reaction Mo(C$_{6}$H$_{6}$)(CO)$_{3}$* → Mo(cyclo[CCHCHCHCHCH])(CO)$_{3}$* + H* on NH-precovered Mo(110), NH density 9.1 nm⁻², slab area 1.75 × 10⁻¹⁴ cm² per cell by rev-vdW-DF2 (remark: this method missed its lab check on clean surfaces' barriers; the layer rearranges into a lower form than its reference; the barrier may be too high, as the path starts above the reactants' lowest state; counts from the reactant's rearranged layer; the top may be too high, as its layer is in a higher form than the reactant's) => forward activation barrier from the adsorbed reactant 1.53 eV
an extra Si atom in amorphous Ru50Zr50, relaxed from the largest voids, mean over sites by RPBE on r2SCAN geometries (remark: the same calculation in r2SCAN missed its lab check; a learned potential made the glass; some hops don't start from their lowest state; single hops understate the barrier to diffusion) => lowest single-hop migration barrier 1.04 eV
amorphous In-Ga oxide (In:Ga = 1:5), Ga atom (with a share of the trapped electrons; neighbours O at 1.85, 1.89 and 1.91 Å; nearest metal Ga at 2.39 Å; 1.63 Å from the defect) at an O vacancy holding one H (charge -1; as H on metal; the missing O was bonded to 1 In and 2 Ga; nearest metals Ga at 1.4 Å, Ga at 1.6 Å, In at 2.4 Å, Ga at 2.9 Å and Ga at 3.4 Å) by r2SCAN ΔSCF (remark: not checked against measurements; a learned potential made the glass; metals trap two of the electrons, and in HSE06 such forms are almost never as stable as charge +1; without the cell's charged background, about 0.2 eV higher per unit of positive charge) => gallium 2p core-level binding energy minus its mean value in the film without defects -0.67 eV
aqueous cleavage of the Si-N bond of Si(NHSiH$_{3}$)$_{2}$(OH)-NHSiH$_{3}$ (a cluster model of silicon nitride) by acetic acid, microsolvated by 3 extra waters, 1 mol/L etchant, associative route by PBE0-D3(BJ)/SMD//B3LYP-D4 (remark: this method missed its lab check) => Gibbs free energy of the reactant complex relative to the separated reactants at 25 °C 17.1 kJ mol⁻¹, Gibbs free energy change at 25 °C from the separated reactants to transition state 1 (Si-O bond-forming step) 56.3 kJ mol⁻¹, Gibbs free energy change for forming the intermediate adduct from the separated reactants at 25 °C 24.7 kJ mol⁻¹, Gibbs free energy of TS2 (Si–N bond cleavage) relative to the separated reactants at 25 °C 41.8 kJ mol⁻¹, product-complex free energy at 25 °C, referenced to the free reactants 4.5 kJ mol⁻¹
gas-phase dissociative ionization e⁻ + BMe3(NMe3) → BMe2(NMe3) + CH3⁺ + 2 e⁻ by CCSD(T)//ωB97X-D3(BJ) (remark: not checked against measurements) => minimum energy thermochemically required for the reaction at 0 K 13.85 eV
the fourth transition state in the aqueous cleavage of the Si-N bond of Si(NH2)2-NH in the ring Si(NH2)2NH(SiH2NH)3 (a cluster model of silicon nitride) by HF with H3O⁺, 3 further explicit waters, etchant at 1 mol/L, its parts already together, associative path; at this point: Si-F forms by ωB97M-V/SMD//B3LYP-D4 => bond order (Wiberg) of the Si–N linkage to the departing fragment 0.50, IAO atomic charge at the Si centre 1.75 e, IAO charge on the leaving N -0.93 e, Wiberg bond index of the forming Si–F bond 0.11
a-In–Ga–Zn–O with cation ratio In:Ga:Zn = 3:2:1, O atom (bonded to 1 In and 2 Ga at 1.86 to 2.23 Å), melt-quench model no. 4, without defects by LAK on r2SCAN geometries (remark: such values missed their lab check; a learned potential made the glass; the sign means little, as η is near 1) => ¹⁷O quadrupolar coupling constant C_Q -3.90 MHz
[Au(C$_{10}$H$_{13}$N$_{2}$O$_{8}$)(OH)]³⁻ dissolved in water, linear, singlet, ligand bound by 1 carboxyl O, protonated at amine N; ligand, in any protonation state: ethylenediaminetetraacetate by B3LYP-D4/C-PCM with no outer waters => maximum harmonic vibrational wavenumber 3785 cm-1
the intermediate in the aqueous oxidation of the Si-Si bond of Si(OH)-Si at a corner of a ten-atom cage cut from silicon and capped with H, as on a (111) face (a cluster model of silicon) by H2SO5, 3 further explicit waters, etchant at 1 mol/L, its parts already together, multistep oxidation; at this point: adduct by B3LYP-D4/C-PCM => Si–Si_LG distance (LG: leaving group) 2.373 angstrom
rearranged form of amorphous Si3N4 with NH2 and NH, then modified (added HF: 6.9 per nm²), recoil ejection of SiF2(NH2)(NH3) from the surface, kick along the outward normal to the group fragment of 1 Si, 2 F, 2 N and 5 H as a whole, which has 1 Si-N bond to the surface and whose Si lies 1.24 Å below the highest atom, 1.16 nm² cell at 0 K by DFT-r2SCAN (remark: not checked against measurements; a learned potential made the glass) => frozen-atom removal energy (to take neutral fragment of 1 Si, 2 F, 2 N and 5 H far away with every atom frozen) 5.80 eV
antipolar Pbca ZrO$_{2}$ (100) slab in vacuum (6 cation layers), 10.1 × 5.3 × 5.1 Å cell setting, +1.5% equibiaxial strain, adsorbate-free by one-shot HSE06 on r2SCAN+rVV10 orbitals and geometries (remark: not checked against measurements; it may have no barrier to the lower form; only metastable) => surface energy γ (mean of both faces, relative to the equally strained crystal) 1.7 J/m², ΔE vs. unstrained bulk m-phase (P21/c) 554.7 meV per cation
near-interface V_Ga for SiO$_{2}$ on polar-face Al$_{0.25}$Ga$_{0.75}$N, d = 3.9 Å from interface 2 into Al$_{0.25}$Ga$_{0.75}$N, (000$\bar{1}$) N-face of Al$_{0.25}$Ga$_{0.75}$N abutting SiO$_{2}$, NN: 4 N by HISS (remark: one site in one model; not converged with the cell's size; an unsure charge correction; the same calculation in HSE06 missed its lab check) => ε(-1/-2) − E$_{VBM}$, Al$_{0.25}$Ga$_{0.75}$N 2.02 eV, ε(-2/-3) − E$_{VBM}$, Al$_{0.25}$Ga$_{0.75}$N 2.68 eV